Crystal & Symmetry & System & Method & Remark & Result & lab value \\
\hline
(110) cubic Ti2MoAu surface & Fm-3m & 6.7 Å film & HISS & doubtful: it includes the strain energy of another functional's geometry & specific surface energy 2.33 J/m^2 & - \\
monoclinic W2GeSi3 & P21/m & - & HSE06 & - & near-Fermi-level density of states (DOS, window half-width ≈ 0.4 eV) 0.082 states/eV per atom & - \\
Y4Ag2InGa & R-3m & (11-20) surface, 10.2 Å film & r²SCAN & - & computed bandgap energy 0.00 eV & - \\
rhombohedral Sr2RhGa & R3m & Li(Ga) center, 1 in 7 & PBEsol & - & substitution energy E_sub 1.19 eV & - \\
CoNi4 & I4/m & (101) surface, 8.8 Å film & HISS & - & computed bandgap energy 0.00 eV & - \\
(010) orthorhombic HgZn3STe3 surface & Amm2 & 21.2 Å film & HISS & - & ionization potential (IP) 5.97 eV & - \\
orthorhombic V12CuGe3 & Pmmm & Cu(V) (q = 0) center (site 3 of 5), 32-atom cell & r²SCAN & - & maximum atomic displacement in the host lattice 0.121 Å & - \\
Sc2MnTeO8 & Cmmm & Nb substituting for Te, 1 in 4 & r²SCAN & - & a-axis length 6.510 Å; unit-cell edge length b 6.777 Å; lattice parameter c 6.110 Å; average bond length at the dopant site (6 nearest neighbors) 1.993 Å; ΔV_atom/V_atom 0.044 % & - \\
(100) tetragonal CaAg2SnS4 surface & I-42m & 9.2 Å film & r²SCAN+D3(BJ)-ATM & - & EA 3.95 eV & - \\
Ca4Ag2Ga & R-3m & (0001) surface, 8.3 Å film & optPBE-vdW & - & vacuum work function 2.85 eV & - \\
RbSb & P212121 & Pb substituting for Sb (7-fold site), 1 in 16 & SCAN0 & - & computed largest spacing between adjacent energy levels near the Fermi level 1.424 eV; computed energy gap between occupied and unoccupied states 1.424 eV; total spin moment per cell 1 μB; max. atomic spin moment m_s 0.216 μB & undoped RbSb (P212121): band gap 0.88 eV \\
(10-10) trigonal RuCoCu surface & P-3m1 & 6.7 Å film & HSE06 & - & max. atomic spin moment m_s 2.273 μB & - \\